DFT results

hydroxyl-terminated α-Al$_2$O$_3$(0001) at a bridging OH coverage of 15.3 nm⁻², Cl atom (in HCl, which has no bond to the surface; bonded to H; accepting an H bond from O, donating an H bond to O) of reacted PCl3 (split into Cl2P (on O) and HCl (with H from the slab, with no bond to the surface)), adsorbed at an areal density of 0.73/nm²
functional: r2SCAN+rVV10
remark: other products may be lower
bonded Cl–H distance: 1.38 Å
accepted H-bond length (H···acceptor, O donor): 2.59 Å
H···A contact length of the donated hydrogen bond (A = O): 1.50 Å
height above the topmost non-hydrogen atom of the adsorbate-free surface: 2.7 Å

bare (110)-oriented tungsten surface, Cl atom (bonded to H, and to W of the surface) of intact adsorbed HCl, adsorbed at an areal density of 0.88/nm²
functional: r2SCAN+rVV10
remark: at best metastable, as a reacted form is lower
bonded Cl–H distance: 1.29 Å
distance from adsorbate Cl to the bonded surface W atom: 2.67 Å
height above the topmost non-hydrogen atom of the adsorbate-free surface: 2.7 Å